First-principles data

LuYAl6 (P4/mmm) was studied in r²SCAN, where its theoretical density equals 4.75 g/cm^3, its energy relative to the most stable decomposition products equals 17 meV atom⁻¹, its atomisation energy per atom equals 4.19 eV per atom and its density of states at the Fermi level equals 0.29 per eV per atom.
Within r²SCAN, Co3Ni12Ga (Im-3m) is found to have a theoretical density of 9.19 g/cm^3, an energy relative to the most stable decomposition products of 21 meV atom⁻¹, an atomisation energy per atom of 4.61 eV per atom and a density of states at the Fermi level of 0.93 per eV per atom.
La2(SeO3)3 (Cc) was studied in r²SCAN, where its theoretical density equals 5.05 g/cm^3, its energy relative to the most stable decomposition products equals 17 meV atom⁻¹ and its atomisation energy per atom equals 4.96 eV per atom.
ZnAl2SiAs4 (I-42m) was studied in r²SCAN, where its theoretical density equals 4.18 g/cm^3, its energy relative to the most stable decomposition products equals 6 meV atom⁻¹ and its atomisation energy per atom equals 3.55 eV per atom.
In the lab, AgSCN (C2/c) shows a density of 4 g/cm³. Within r²SCAN, orthorhombic AgSCN (Pnnm) is found to have a theoretical density of 3.41 g/cm^3, an energy relative to the most stable decomposition products of 276 meV atom⁻¹ and an atomisation energy per atom of 4.34 eV per atom.
Ti6TaV3O22 (P1) was studied in r2SCAN+U, where its theoretical density equals 4.78 g/cm^3 and its energy relative to the most stable decomposition products equals 43 meV atom⁻¹.
Within r²SCAN, CsBa3Ca4 (P4/mmm) is found to have a theoretical density of 2.47 g/cm^3, an atomisation energy per atom of 1.84 eV per atom and a density of states at the Fermi level of 0.78 per eV per atom.
Within r²SCAN, Ta3B2N (Cmmm) is found to have a theoretical density of 14.32 g/cm^3 and a density of states at the Fermi level of 0.415 per eV per atom.
Experiment gives FeSe2 (Pnnm) a density of 7.134 g/cm³ (ferroselite, 298 K, X-ray cell volume). Within r²SCAN, marcasite-type FeSe2 (Pnnm) is found to have a theoretical density of 7.19 g/cm^3, an energy relative to the most stable decomposition products of 21 meV atom⁻¹ and an atomisation energy per atom of 3.54 eV per atom.
Within r²SCAN, Sn5Sb6 (Cmmm) is found to have a theoretical density of 6.89 g/cm^3, an energy relative to the most stable decomposition products of 70 meV atom⁻¹, an atomisation energy per atom of 2.82 eV per atom and a density of states at the Fermi level of 0.49 per eV per atom.
Within r²SCAN, La4Ni5Cu2 (P2/m) is found to have a theoretical density of 7.47 g/cm^3, an energy relative to the most stable decomposition products of 39 meV atom⁻¹, an atomisation energy per atom of 4.47 eV per atom and a density of states at the Fermi level of 0.47 per eV per atom.
Within r2SCAN+rVV10, CsRbMgGeTe4 (I222) is found to have a theoretical density of 4.74 g/cm^3, an energy relative to the most stable decomposition products of 5 meV atom⁻¹ and an atomisation energy per atom of 3.06 eV per atom.
Within r²SCAN, half-Heusler TiIrSn is found to have a theoretical density of 10.14 g/cm^3, an energy relative to the most stable decomposition products of 59 meV atom⁻¹, an atomisation energy per atom of 5.69 eV per atom and a density of states at the Fermi level of 0.86 per eV per atom.
Li3Ag5Si4P8 (I-4c2) was studied in r²SCAN, where its theoretical density equals 4.14 g/cm^3, its energy relative to the most stable decomposition products equals 49 meV atom⁻¹ and its atomisation energy per atom equals 3.50 eV per atom.
Ca2CuNi2V3O12 (C2/c) was studied in r2SCAN+U, where its theoretical density equals 4.27 g/cm^3 and its energy relative to the most stable decomposition products equals 17 meV atom⁻¹.
TaPt2 (Cmcm) was studied in r²SCAN, where its theoretical density equals 19.64 g/cm^3, its energy relative to the most stable decomposition products equals -65 meV atom⁻¹, its atomisation energy per atom equals 7.22 eV per atom and its density of states at the Fermi level equals 0.35 per eV per atom.
CaMg3Ge4As8 (P-4) was studied in r2SCAN+rVV10, where its theoretical density equals 4.12 g/cm^3, its energy relative to the most stable decomposition products equals 106 meV atom⁻¹ and its atomisation energy per atom equals 3.39 eV per atom.
Within r2SCAN+U, MgCoAlO4 (Imma) is found to have a theoretical density of 4.38 g/cm^3 and an energy relative to the most stable decomposition products of -4 meV atom⁻¹.
MgCo2S4 (Fd-3m) was studied in r²SCAN, where its theoretical density equals 3.87 g/cm^3, its energy relative to the most stable decomposition products equals 71 meV atom⁻¹ and its atomisation energy per atom equals 4.06 eV per atom.
ordered Mg0.5Hg0.5Au2O4 (P2/c) was studied in r²SCAN, where its theoretical density equals 10.75 g/cm^3, its energy relative to the most stable decomposition products equals 14 meV atom⁻¹ and its atomisation energy per atom equals 3.38 eV per atom.
ScSbO3 (R-3) was studied in r2SCAN+rVV10, where its theoretical density equals 4.44 g/cm^3, its energy relative to the most stable decomposition products equals 52 meV atom⁻¹ and its atomisation energy per atom equals 5.74 eV per atom.
BaZnOSe (R3m) was studied in rev-vdW-DF2, where its theoretical density equals 5.31 g/cm^3 and its energy relative to the most stable decomposition products equals 16 meV atom⁻¹.
Experiment gives Mg3N2 (Ia-3) a density of 2.712 g/cm³ (298 K) and a cohesive energy of 439.58 kcal/mol (0 K). Within r²SCAN, Mg3N2 (C2/m) is found to have a theoretical density of 2.71 g/cm^3, an energy relative to the most stable decomposition products of 108 meV atom⁻¹ and an atomisation energy per atom of 3.76 eV per atom.
Pd2ZnAl (Fm-3m) was studied in r²SCAN, where its theoretical density equals 9.02 g/cm^3, its energy relative to the most stable decomposition products equals 12 meV atom⁻¹, its atomisation energy per atom equals 4.06 eV per atom and its density of states at the Fermi level equals 0.34 per eV per atom.